DFT results

Compound & Symmetry & System & Method & Remark & Result \\
\hline
Sr3Hf2ZrO9 & P4/mmm & - & DFT-r2SCAN & - & a 4.120 Å; lattice parameter c 12.36 Å; theoretical density 6.764 g/cm³; average nearest-neighbour interatomic distance 2.226 Å \\
monoclinic MgZn$_{2}$O$_{3}$ & Cm & +1.5% biaxial strain parallel to (001) & DFT (LDA) & - & strain energy E$_{s}$ 2.541 meV atom⁻¹; half-trace of the in-plane stress tensor (compression negative) 2.710 GPa \\
hexagonal MgSiN$_{2}$ & P$\bar{6}$m2 & fixed MgGeN$_{2}$ cell & DFT-PBE & doubtful & density of states N(E) averaged over approximately E$_{F}$ ± 0.2 eV 0.049 states/eV per atom \\
rhombohedral ZrSi$_{4}$C$_{5}$ & R3m & - & PW91 & - & electron effective mass m* 0.74 mₑ \\